Simulation summary

SiH3 adsorbed on Ir(111) precovered with 2.5 Me-amd per nm² (1.61 nm² cell, Me-amd: N,N'-dimethylacetamidinate) was studied in RPBE//rev-vdW-DF2 (remark: the same calculation in rev-vdW-DF2 missed its lab check on clean surfaces; a bond is so stretched that an adsorbate may be little more than its pieces), where its ΔEf [SiH4(g)/H2(g) reference] equals -1.28 eV.